Calculated properties

compound, system, method, remark, interaction energy (2.8 Å apart) [eV], interaction energy (3 Å apart) [eV], interaction energy (3.25 Å apart) [eV]
an isolated pair of neutral Rb and Y atoms, "lowest electronic state found, relative to the separate atoms", scalar-relativistic CCSD(T), not checked against measurements, 0.642, 0.344, 0.159